crystal & space group & system & method & N(E) within ~0.2 eV of E$_F$ [states/eV per atom] & strain energy [meV/atom] & mean in-plane normal stress in the tension-positive convention [GPa] \\
\hline
Ru2Br3I3 & Amm2 & +1.6% biaxial strain in the (100) plane, other dimensions held & PBE+D3(BJ) & 0.782 & 1.155 & 0.498 \\